Computed values

Q: What does r²SCAN give for Mo in an interstitial position in rhombohedral LaAlO<sub>3</sub> (remark: this charge state isn't settled)?
A: The QTAIM charge of the Mo atom with the defect in the +2 charge state is 1.38 e and the QTAIM charge of the Mo atom with the defect in the +1 charge state is 1.08 e.

Q: What does r²SCAN give for interstitial Mo in rhombohedral BaTiO3 (R3m) (remark: this charge state isn't settled)?
A: The QTAIM charge of the Mo atom with the defect in the 0 charge state is 0.95 e.